Simulation summary

trigonal TlMgSbBr₆ [P3̄1c] by MS2 (remark: doubtful) => mean electron mass 0.76 electron masses
orthorhombic BaAg₂MnS₄ [I222], shear strain of +2.25% between the [001] and [100] directions by r2SCAN => net moment 0.40 μB per atom
orthorhombic CH₃Cl [Cmc2₁], pressurized to 6 GPa by HSE06+D3 => calculated band gap 7.13 eV
monoclinic C₁₂F₈AuN₅O₃ [C2] by HSE06+D3(BJ) => calculated smallest direct gap 2.863 eV
tetragonal Fe₂TeS₆ [P4₂/mnm] by PBEsol => density of states within about 0.4 eV of the Fermi level 0.669 states/eV per atom, spin polarisation near the Fermi level -15.00 %, largest spin moment on one atom 1.279 μB
tetragonal SrNi₂SiGe [I4mm] by r2SCAN => energy of formation -0.54 eV per atom
K2TiN2 [P-3m1], +2.4% biaxial strain in the (0001) plane, other dimensions held by PBEsol => density of states within about 0.2 eV of the Fermi level 0.472 states/eV per atom, energy relative to the unstrained cell 11.13 meV/atom, mean in-plane stress, positive in tension 3.973 GPa
delafossite YCuO₂ [R3̄m], (101̄0) in-plane biaxial strain of +2.4% by QSGW => calculated smallest direct gap 5.707 eV